Simulation summary

## Hf2Zr2VS10 [C2/m], neutral Hf-on-Zr antisite, 30-atom cell
rVV10 results
mean outward NN displacement Δr around the defect: -0.020 Å
maximum change in position of a host atom: 0.184 Å

## Be2Cd2Zn3S7 [Cm], neutral Zn-on-Be antisite (site 1 of 2), 42-atom cell
r2SCAN results
mean outward NN displacement Δr around the defect: 0.167 Å
maximum change in position of a host atom: 0.179 Å